- Cl6LiNpPb (space group #163): r2SCAN+rVV10 electron effective mass for density of states calculations 20 m_0, conduction band effective density of states Nc at 300 K 2.3e+21 per cm³, separation between the lowest conduction band and the next one of the same spin 0.00 eV, density of states effective mass of holes 20 m_0, effective density of states at the valence band edge at 300 K 2.3e+21 per cm³, separation of the two highest valence bands in the VBM spin channel 0.00 eV
- Au3Lu3Sb4 (space group #220): r2SCAN E_f -0.79 eV per atom
- IrPdRhTa (space group #47): r2SCAN 450 nm reflectance 62 %, 550 nm reflectance 62 %, 633 nm reflectance 57 %, 650 nm reflectance 56 %
- NaYZnCl6 (space group P-31c): r2SCAN+rVV10 electron effective mass for density of states calculations 1.6 m_0, conduction band effective density of states Nc at 300 K 5e+19 per cm³, energy separation to the next conduction band 0.00 eV, hole eff. mass 6.4 m_0, density of states effective mass of holes 15 m_0, effective density of states at the valence band edge at 300 K 1.4e+21 per cm³